| Formula | Space group | Case | Method | Remark | Result |
|---|---|---|---|---|---|
| ordered Ba0.5Sr0.5Al2S2Se2 | C222, orthorhombic | - | DFT (LDA) | - | theoretical band gap 3.2 eV |
| magnesium hafnium zirconium oxide Mg3Hf2ZrO9 | Cmmm, orthorhombic | - | SevenNet-l3i5 (machine-learned potential) | - | formation energy -2.6 eV/atom |
| ScFePt2 intermetallic | C2/m, monoclinic | - | HISS | - | theoretical band gap 0.0 eV |
| VTiSn2C4 | P3m1 | - | optPBE-vdW | - | formation energy 0.4 eV/atom |
| Rb2TlInO4 | P2/m | - | r2SCAN+D4 | - | static dielectric constant 12 |
| CuAlSTe | Cc | +1% biaxial strain in the (001) plane | DFT-PBEsol | doubtful | static dielectric constant 11 |
| ordered FrMnBr0.5Cl2.5 | Amm2, orthorhombic | +2.4% uniaxial strain along [100] | r2SCAN+rVV10 | not the ground state | largest spin moment on one atom 4.556 μB; energy relative to the unstrained cell 2.655 meV/atom; uniaxial stress, positive in tension 1.191 GPa |
| ordered Mg0.25Zn0.25Cd0.5Te0.25Se0.75 | Cm, monoclinic | - | DFT (r2SCAN) | - | electron effective mass 0.13 m_e |
| Y3Ag2Al intermetallic | P4/mmm, tetragonal | - | SCAN+rVV10 | - | theoretical band gap 0.0 eV |
| vanadium magnesium selenide VMg3Se4 | P-43m, cubic | - | DFT-PBEsol | - | theoretical band gap 0.0 eV |
| ordered Ba0.75Sr0.25HfO3 | Amm2, orthorhombic | +2.4% biaxial strain in the (001) plane | HSE06+BSE | - | refractive index at 589 nm with excitons 2.165 |
| NbIrSn intermetallic | F-43m, cubic | +1.6% biaxial strain in the (001) plane | DD-r2SCANH | - | theoretical smallest direct gap 1.433 eV |